First-principles data

crystal	space group	method	remark	result
GeSbSe	Pnna	r²SCAN+rVV10	-	44 component of the elastic stiffness tensor in Voigt notation 6.2 GPa; 55 component of the elastic stiffness tensor in Voigt notation 7.2 GPa; 66 component of the elastic stiffness tensor in Voigt notation 34.1 GPa
CaHfPd6	P4/mmm	r²SCAN	-	11 component of the elastic stiffness tensor in Voigt notation 192 GPa; 12 component of the elastic stiffness tensor in Voigt notation 119 GPa; 13 component of the elastic stiffness tensor in Voigt notation 109 GPa; 33 component of the elastic stiffness tensor in Voigt notation 185 GPa; 44 component of the elastic stiffness tensor in Voigt notation 71.0 GPa; 66 component of the elastic stiffness tensor in Voigt notation 80.7 GPa
C16H14K2N6O5	C2	r²SCAN+rVV10	-	44 component of the elastic stiffness tensor in Voigt notation 8.8 GPa; 55 component of the elastic stiffness tensor in Voigt notation 8.6 GPa; 66 component of the elastic stiffness tensor in Voigt notation 2.5 GPa; 15 component of the elastic stiffness tensor in Voigt notation -7.7 GPa; 25 component of the elastic stiffness tensor in Voigt notation 0.3 GPa; 35 component of the elastic stiffness tensor in Voigt notation -0.7 GPa
LaCoPdP2	P4/nmm	r²SCAN	-	11 component of the elastic stiffness tensor in Voigt notation 233 GPa; 12 component of the elastic stiffness tensor in Voigt notation 93.2 GPa; 13 component of the elastic stiffness tensor in Voigt notation 102 GPa; 33 component of the elastic stiffness tensor in Voigt notation 249 GPa; 44 component of the elastic stiffness tensor in Voigt notation 90.9 GPa; 66 component of the elastic stiffness tensor in Voigt notation 60.7 GPa
C26H30Cu2N4O10	P-1	r²SCAN+rVV10	-	24 component of the elastic stiffness tensor in Voigt notation 3.2 GPa; 25 component of the elastic stiffness tensor in Voigt notation -5.7 GPa; 26 component of the elastic stiffness tensor in Voigt notation -9.2 GPa; 34 component of the elastic stiffness tensor in Voigt notation 7.2 GPa; 35 component of the elastic stiffness tensor in Voigt notation -4.1 GPa; 36 component of the elastic stiffness tensor in Voigt notation -5.7 GPa
RhPd2Pt2	C2/m	r²SCAN	-	46 component of the elastic stiffness tensor in Voigt notation -3.0 GPa
SrAgO2	P4/mmm	r²SCAN	-	11 component of the elastic stiffness tensor in Voigt notation 277 GPa; 12 component of the elastic stiffness tensor in Voigt notation 114 GPa; 13 component of the elastic stiffness tensor in Voigt notation 28.5 GPa; 33 component of the elastic stiffness tensor in Voigt notation 141 GPa; 44 component of the elastic stiffness tensor in Voigt notation 27.3 GPa; 66 component of the elastic stiffness tensor in Voigt notation 77.0 GPa
La3Ir2Pt2Ge4	Immm	r²SCAN	-	11 component of the elastic stiffness tensor in Voigt notation 163 GPa; 12 component of the elastic stiffness tensor in Voigt notation 95.8 GPa; 13 component of the elastic stiffness tensor in Voigt notation 85.8 GPa; 22 component of the elastic stiffness tensor in Voigt notation 214 GPa; 23 component of the elastic stiffness tensor in Voigt notation 111 GPa; 33 component of the elastic stiffness tensor in Voigt notation 206 GPa
Sr4CuGa3	Pmm2	r²SCAN	-	11 component of the elastic stiffness tensor in Voigt notation 66.6 GPa; 12 component of the elastic stiffness tensor in Voigt notation 19.3 GPa; 13 component of the elastic stiffness tensor in Voigt notation 21.4 GPa; 22 component of the elastic stiffness tensor in Voigt notation 51.2 GPa; 23 component of the elastic stiffness tensor in Voigt notation 25.1 GPa; 33 component of the elastic stiffness tensor in Voigt notation 34.7 GPa
La3Ga5NbO14	C2	r²SCAN	elastically unstable	46 component of the elastic stiffness tensor in Voigt notation 27.2 GPa
La8IrIn2	C2/m	r²SCAN	-	46 component of the elastic stiffness tensor in Voigt notation 2.4 GPa
Ca5Ir	Pnma	r²SCAN	-	11 component of the elastic stiffness tensor in Voigt notation 49.0 GPa; 12 component of the elastic stiffness tensor in Voigt notation 18.8 GPa; 13 component of the elastic stiffness tensor in Voigt notation 20.3 GPa; 22 component of the elastic stiffness tensor in Voigt notation 42.6 GPa; 23 component of the elastic stiffness tensor in Voigt notation 10.3 GPa; 33 component of the elastic stiffness tensor in Voigt notation 41.5 GPa